First-principles data

Within HSE03, a neutral Hf vacancy (site 2 of 2) in Hf2ZrSnO8 [Pmmm] (24-atom cell) is found to have a calculated E_gap (HOMO-LUMO) of 0.546 eV, a total magnetic moment per cell of 4 μB and a largest local spin magnetic moment μ_spin of 0.673 μB.

AlGaNP [P3m1, trigonal] (ε_biaxial = -1%, strain plane (0001) in the ordered-cell basis) was studied in HSE06, where its calculated E_gap (HOMO-LUMO) equals 0.114 eV.

A neutral Cr-on-Co antisite in spinel CoCr2O4 [Fd-3m] (28-atom cell) was studied in GGA-PBEsol, where its calculated E_gap (HOMO-LUMO) equals 0.000 eV.

Within revPBE, MgHg4S5 [Cm] is found to have a calculated E_gap (HOMO-LUMO) of 0.000 eV.

Within PBE+D3(BJ), Bi substituting for Se in Cu2AlGaSe4 [I-4] (1 in 16) is found to have a calculated E_gap (HOMO-LUMO) of 0.000 eV.

Within mBJ, neutral interstitial fluorine in NiP₄Si₃ [I4̄2m, tetragonal] (32-atom supercell) is found to have a calculated E_gap (HOMO-LUMO) of 0.000 eV.

Within PBE0, a neutral C interstitial in C [Fd-3m] (32-atom cell) is found to have a calculated E_gap (HOMO-LUMO) of 3.158 eV, a total magnetic moment per cell of 2 μB and a largest local spin magnetic moment μ_spin of 0.262 μB.

Within GGA-PBE, the neutral phosphorus vacancy (site 4 of 4) in Ga₅NP₄ [R3m, rhombohedral] (30-atom supercell) is found to have a calculated E_gap (HOMO-LUMO) of 0.000 eV.

The neutral antimony vacancy (site 1 of 3) in AsGa₂Sb [P3m1, trigonal] (36-atom supercell) was studied in GGA-PBE, where its calculated E_gap (HOMO-LUMO) equals 0.000 eV.

Phosphorus replacing sulfur (site 2 of 2) in 4H-S₂Sn [P6₃mc, hexagonal] (1 out of 16) was studied in PBE+D3(BJ), where its calculated E_gap (HOMO-LUMO) equals 0.000 eV.

Within GFN1-xTB (tight binding), neutral germanium on the silicon site in Ge₅Si [P3m1, trigonal] (24-atom supercell) is found to have a calculated E_gap (HOMO-LUMO) of 0.131 eV.

Within r²SCAN, a neutral F interstitial in Ba2CaWO6 [I4/m] (30-atom cell) is found to have a calculated E_gap (HOMO-LUMO) of 1.898 eV.

Within LDA, bromine replacing tellurium (next to 3 Bi) in Bi₂GeTe₄ [R3m, rhombohedral] (1 out of 16) is found to have a calculated E_gap (HOMO-LUMO) of 0.000 eV.

Within GGA-PBE, a neutral O vacancy (site 3 of 8) in MgCdZn2O4 [P3m1] (48-atom cell) is found to have a calculated E_gap (HOMO-LUMO) of 0.000 eV.

Within GGA-PBEsol, the neutral arsenic vacancy (site 1 of 4) in AlAs₄Ga₃ [P3m1, trigonal] (32-atom supercell) (remark: doubtful: the moment doesn't fit the electron count, so bands are partly filled on this k-mesh) is found to have a calculated E_gap (HOMO-LUMO) of 0.000 eV.

Within LDA, As substituting for Si (site 1 of 2) in Ge2Si [P3m1] (under +4.5% of biaxial strain in the (0001) plane ({111} on the underlying cubic axes), 1 in 8) is found to have a calculated E_gap (HOMO-LUMO) of 0.000 eV.

Tin replacing indium (next to 1 As and 3 P) in AsIn₃NP [P3m1, trigonal] (dopant: Sn, 16.7%) was studied in WC, where its calculated E_gap (HOMO-LUMO) equals 0.000 eV.

Within RPBE, In5GaSb6 [Pm] is found to have a calculated E_gap (HOMO-LUMO) of 0.029 eV.

Within GGA-PBEsol, oxygen replacing nitrogen (site 1 of 4) in N₇Sc₅Y₂ [R3̄m, rhombohedral] (dopant: O, 4.76%) is found to have a calculated E_gap (HOMO-LUMO) of 0.000 eV.

Within LDA, P substituting for Se in HfSe2 [P-3m1] (under -3% of biaxial strain in the (0001) plane, 25% P) is found to have a calculated E_gap (HOMO-LUMO) of 0.000 eV.

Within r²SCAN, InGa4As5 [Cm] is found to have a calculated E_gap (HOMO-LUMO) of 0.059 eV.

Sb₂Te₃ [R3̄m, rhombohedral] (-1% biaxial strain in the (0001) plane) was studied in PBE+D3(BJ), where its calculated E_gap (HOMO-LUMO) equals 0.037 eV.

Within GGA-PBE, carbon replacing germanium (site 5 of 6) in Ge₆Si₅Sn [P3m1, trigonal] (dopant: C, 4.17%) is found to have a calculated E_gap (HOMO-LUMO) of 0.000 eV.

beta-N₄Sn₃ was studied in revTPSS, where its calculated E_gap (HOMO-LUMO) equals 0.065 eV.